At the DFT (PBEsol) level, orthorhombic Mg$_{5}$BeNiO$_{8}$ in Immm shows a formation energy of -2.30 eV/atom. According to DFT (r2SCAN), a tetragonal BaCu$_{2}$GaS$_{4}$(100) slab in I$\bar{4}$2m (12.7 Å slab) has a mean distance to the nearest neighbour of 2.347 Å, a distance between the film's outermost nuclei of 12.88 Å and a shortest distance between two atoms of 2.202 Å. At the vdW-DF3-opt2 level, a two-dimensional (2D) nanosheet of triclinic HgPF$_{6}$Br in P1 (layer count 1) (remark: doubtful) shows an ionization potential of 10.23 eV. According to optPBE-vdW, a tetragonal V$_{3}$PdCu(110) slab in I4mm (4.2 Å slab) has a density of states within about 0.2 eV of the Fermi level of 1.094 states/eV per atom. According to DFT (r2SCAN), Si substituting for In (site 3 of 4) in In3AsSb2 in P-4m2 (1 in 12) has a calculated gap between filled and empty levels of 0.000 eV. At the DFT (r2SCAN) level, rhombohedral La$_{6}$Ir$_{2}$CoAu in R3 shows a density of states within about 0.4 eV of the Fermi level of 0.778 states/eV per atom. At the TM level, rhombohedral Ni$_{5}$Sn in R32 (remark: doubtful: the average over energy may be far from the value at the Fermi level itself, and can even change the other way) shows a density of states within about 0.4 eV of the Fermi level of 1.424 states/eV per atom. At the rev-vdW-DF2 level, La2Ni2GeSi in P4mm shows a density of states within about 0.4 eV of the Fermi level of 0.847 states/eV per atom. According to DFT (PBEsol), substitutional Fe on the Co site (next to 9 Co and 3 Ru) in trigonal Ru$_{2}$Co$_{5}$Ni$_{3}$ in P3m1 (20% Fe-doped) (remark: doubtful) has a net spin moment of the cell of 7.894 μB. According to hybrid DFT (HSE06), orthorhombic MgSi$_{2}$O$_{5}$ in Cmcm has a calculated smallest direct gap of 6.832 eV. At the SOGGA level, a tetragonal Mg$_{4}$ScSe$_{5}$(110) slab in I4/mmm (10.8 Å slab) (remark: doubtful: it includes the strain energy of another functional's geometry) shows a surface energy of 0.48 J/m2. At the DFT-LDA level, a tetragonal YCo$_{2}$Si$_{2}$(100) slab in I4/mmm (7.7 Å slab) (remark: doubtful: it includes the strain energy of another functional's geometry) shows a surface energy of 2.45 J/m2.